Simulation summary

[DFT-HSE06] InLiMgO₃ (Imm2, No. 44): calculated band gap = 4.2 eV
[PET-OMAD-S (machine-learned potential)] Ir₃Pb₂Sn (R32, No. 155): shear modulus (Hill average) = 42.00 GPa, Young's modulus (Hill average) = 114.8 GPa, highest zone-centre vibration of the computed cell = 183.4 cm⁻¹, energy of mixing from IrSn and IrPb in the P63/mmc structure = 6.068 meV/atom, Poisson's ratio (Hill average) = 0.366, longitudinal speed of sound in a polycrystal = 3.620 km/s
[DFT-r2SCAN] CCo₆In₂N (Fm3̄m, No. 225) (remark: doubtful: the reference from which the result counts may be unsound): energy of mixing from Co3InN and Co3InC in the Pm-3m structure = -33.92 meV/atom
[PET-OMAD-S (machine-learned potential)] Nb2Co (I4/mcm) (remark: without LO-TO splitting): highest zone-center phonon frequency = 271 cm-1
[MACE-MPA-0 (machine-learned potential)] BLiSe₂ (I4̄2d, No. 122): lowest optical phonon at the zone centre (negative if imaginary) = 89.36 cm⁻¹
[mBJ] AlB2N2P (I-4m2): mean electron effective mass = 0.41 m_e
[DFT-PBEsol] GeO₃Zn (Amm2, No. 38), +1.6% uniaxial strain along [010]: calculated smallest direct gap = 1.359 eV
[MACE-MPA-0 (machine-learned potential)] Rh₅Ta₃ (Cmmm, No. 65), -1.6% biaxial strain in the (001) plane (remark: without LO-TO splitting): highest zone-center phonon frequency = 218 cm-1